| Compound | Space group | Functional | Remark | Result | expt. |
|---|---|---|---|---|---|
| Ba4FeOs2O12 | R-3m | r²SCAN | - | net spin moment 0.11 μB per atom | - |
| Ti2MnIr | P4/mmm | r²SCAN | - | reflectivity (450 nm) 58 %; reflectivity (550 nm) 60 %; reflectivity (633 nm) 58 %; reflectivity (650 nm) 58 % | - |
| Ba$_{6}$MgSi$_{2}$ | Immm | r²SCAN | - | n(Ba 5p) per atom summed over filled states 6.0; occupied Ba 5p band center relative to the Fermi level -14.44 eV; n(Si 3p) per atom summed over filled states 4.0; occupied Si 3p band center relative to the Fermi level -1.51 eV | - |
| FeCoRh | I4mm | r²SCAN | - | computed VBM–CBM gap 0.00 eV | - |
| YPd$_{2}$Ga$_{2}$ | I4/mmm | r²SCAN | - | average volume of yttrium atoms by Bader partitioning 16.4 Å^3; average volume of palladium atoms by Bader partitioning 22.7 Å^3; average volume of gallium atoms by Bader partitioning 15.6 Å^3 | - |
| Ba$_{4}$NpTa$_{3}$O$_{12}$ | Im-3m | r2SCAN+U | - | computed band gap in the presence of spin-orbit coupling 0.00 eV | - |
| δ-ZnAu$_{2}$(CN)$_{4}$ | - | r2SCAN shifted to the HSE06 gap | - | RI at 589 nm (along b) 1.90; index of refraction along a at a wavelength of 589 nm 1.94; refractive index along c* at a wavelength of 589 nm 2.04 | - |
| C$_{14}$H$_{8}$F$_{6}$N$_{2}$ | P2$_{1}$/c | r2SCAN+rVV10 | - | effective electron mass in the a direction 7.5 mₑ | - |
| ScHfTa$_{2}$C$_{4}$ | P2/m | r²SCAN | - | minimum tantalum–carbon bond distance d$_{min}$ 2.23 Å; minimum hafnium–carbon bond distance d$_{min}$ 2.30 Å; minimum scandium–carbon bond distance d$_{min}$ 2.31 Å | - |
| K4NaH5 | R-3m | r²SCAN | - | VB1–VB2 splitting 0.01 eV | - |
| KEuMo2O8 | P-1 | r2SCAN shifted to the HSE06 gap | - | photon energy at which the direct absorption coefficient reaches 1 μm⁻¹ 2.96 eV; computed absorption edge offset above E$_{g}$ 0.00 eV; photon energy at which the direct absorption coefficient reaches 10 μm⁻¹ 3.29 eV; absorption coefficient at 589 nm from direct transitions 0.00 per μm; η$_{max}$ of an ideal 0.5 μm thick solar cell (direct transitions only) 5.0 % | - |
| Na$_{2}$BaU$_{2}$O$_{7}$ | I4/mmm | r2SCAN+U | - | n(Ba 5p) per atom summed over filled states 5.9; VBM-referenced center of mass of the occupied Ba 5p partial DOS -11.93 eV; n(U 6d) per atom summed over filled states 1.6; VBM-referenced center of mass of the occupied U 6d partial DOS -3.83 eV; n(U 5f) per atom summed over filled states 2.6; VBM-referenced center of mass of the occupied U 5f partial DOS -1.55 eV | - |
| La$_{2}$YBi$_{2}$ | P4/mbm | r2SCAN+rVV10 | - | average volume per atom 33.1 Å³ per atom | - |
| Ba4Rh3C5 | C2/m | r²SCAN | - | ρλ along the worst axis 303 ×10⁻¹⁶ Ω m² | - |
| Zr$_{4}$ZnAl | I422 | r²SCAN | - | reflectivity (450 nm) 60 %; reflectivity (550 nm) 63 %; reflectivity (633 nm) 58 %; reflectivity (650 nm) 58 % | - |
| Fr2RbAmF6 | R-3m | r²SCAN | - | main component V$_{zz}$ of the EFG tensor at Fr 1.81 ×10²¹ V/m²; asymmetry parameter η of the Fr EFG tensor 0.00; main component V$_{zz}$ of the EFG tensor at Rb -3.32 ×10²¹ V/m²; asymmetry parameter η of the Rb EFG tensor 0.00; absolute value of the nuclear quadrupole coupling constant of rubidium 10.7 MHz; highest NQR transition frequency for Rb 5.37 MHz | - |
| YMgSi$_{2}$ | Pnma | r²SCAN | - | reflectivity (450 nm) 48 %; reflectivity (550 nm) 49 %; reflectivity (633 nm) 49 %; reflectivity (650 nm) 49 % | - |
| Mn2Au3Al3 | P63/mcm | r²SCAN | - | absolute local spin moment on Mn including SOC 4.00 Bohr magnetons; total m$_{s}$ (with SOC) 7.92 μB per formula unit | - |
| Cs$_{2}$Ag$_{2}$TiS$_{4}$ | P4$_{2}$/mcm | r2SCAN+rVV10 | - | VB1–VB2 splitting 0.00 eV | - |
| Hf$_{3}$Nb$_{2}$B$_{6}$ | Cmmm | r²SCAN | - | electronic DOS at the Fermi energy 0.25 per eV per atom | - |
| Pd$_{8}$PtSb$_{2}$ | Immm | r²SCAN | - | computed band gap in the presence of spin-orbit coupling 0.00 eV | - |
| SrMgN | Cmcm | r2SCAN+rVV10 | elastically unstable | density ρ 3.12 g/cm3 | - |
| SiO$_{2}$ | Ia-3d | r²SCAN | - | electron effective mass 0.55 mₑ | SiO2 (amorphous): electron mass 0.5 m_e (film, tunnelling effective mass, thermally grown thin oxide, Fowler-Nordheim tunnelling) |
| Co$_{2}$(PO$_{4}$)Cl | C2/c | r2SCAN+U | - | bulk-to-shear modulus ratio 2.56; longitudinal sound velocity 6.28 km/s; transverse wave speed c$_{T}$ 3.18 km/s; average speed of sound 3.57 km/s; Debye temperature θ$_{D}$ 450 K; theoretical minimum κ$_{L}$ 1.3 W/m-K | - |
| Ca$_{4}$Sn$_{3}$GeN$_{8}$ | R-3m | r2SCAN shifted to the HSE06 gap | - | computed absorption edge offset above E$_{g}$ 0.14 eV; photon energy at which the direct absorption coefficient reaches 10 μm⁻¹ 4.10 eV; absorption coefficient at 589 nm from direct transitions 0.00 per μm; η$_{max}$ of an ideal 0.5 μm thick solar cell (direct transitions only) 8.3 % | - |
| Ca$_{2}$Cu(PO$_{4}$)$_{2}$ | C2/m | r2SCAN shifted to the HSE06 gap | - | n at 589 nm along the indicatrix axis 9° from the crystallographic c axis 1.62; refractive index at 589 nm nearly normal to the bc plane 1.69; RI at 589 nm (along b) 1.71 | - |
| V$_{4}$CrCo | P4/mmm | r²SCAN | - | real dielectric function ε$_{1}$(633 nm) 1.8; dielectric loss factor ε″ at 633 nm wavelength 30 | - |
| FeCo$_{2}$Ni | I-4m2 | r²SCAN | - | average volume per atom 10.9 Å³ per atom | - |
| KTiF$_{4}$ | Pnma | r2SCAN+U | - | maximum sphere-projected spin moment 0.70 Bohr magnetons; energy of the most stable non-altermagnetic spin configuration with respect to the most stable altermagnetic one 0.0 meV per magnetic atom | - |
| Ba$_{2}$In$_{4}$Ga$_{3}$Al | P-4m2 | r²SCAN | - | imaginary part of the interband dielectric function at 0.5 eV 47; imaginary part of the interband dielectric function at 0.75 eV 30; imaginary part of the interband dielectric function at 1 eV 22; imaginary part of the interband dielectric function at 1.25 eV 27; imaginary part of the interband dielectric function at 1.5 eV 27; imaginary part of the interband dielectric function at 2 eV 27 | - |
| CaYPt$_{2}$In$_{4}$ | Amm2 | r²SCAN | - | reflectivity (450 nm) 55 %; reflectivity (550 nm) 53 %; reflectivity (633 nm) 56 %; reflectivity (650 nm) 55 % | - |
| ErBi$_{2}$O$_{4}$Br | P4/mmm | HSE06 | 4f levels left out | computed E$_{g}$^dir 2.85 eV; computed band gap in the presence of spin-orbit coupling 2.17 eV; computed E$_{g}$^dir (with SOC) 2.68 eV | - |